Simulation summary

wurtzite aluminum nitride (#186), substitutional O impurity at the N site adjacent to a substitutional Zr impurity at the Al site, charge +1, spin 1/2, about Cs symmetry, nucleus: Al with 4 N at 1.86 to 1.90 Å, 3.19 Å from the atom with the most spin, mean of 2 alike / DD-PBE0 on HSE06 geometries (remark: the isotropic part lacks core polarization) / isotropic ²⁷Al HFCC 15.1 MHz / ²⁷Al anisotropic hyperfine constant b (A∥ = a + 2b) 1.19 MHz